DFT results

| Crystal | Case | Functional | Remark | Change in initial-state Ga 2p binding energy caused by the defect at one atom 3.8 Å from its centre [eV] | Change in initial-state Hf 4f binding energy caused by the defect at one atom 3.9 Å from its centre [eV] | Change in initial-state O 1s binding energy caused by the defect at one atom 4.0 Å from its centre [eV] | Change in initial-state Zn 2p binding energy caused by the defect at one atom 4.2 Å from its centre [eV] | Change in initial-state O 1s binding energy caused by the defect at one atom 4.2 Å from its centre [eV] |
|---|---|---|---|---|---|---|---|---|
| amorphous HfO2 on amorphous InGa3Zn2O8 | Al on Ga's site with added H (charge +1; 1.4 Å into the amorphous InGa3Zn2O8 from the interface; nearest its centre are Al at 1.6 Å, H at 1.6 Å and O at 1.8 Å) in a stack | PBEsol on HSE06 geometries | atoms' shifts narrowly missed their lab check; one small model of the interface | 0.16 | 0.14 | 0.19 | 0.14 | 0.21 |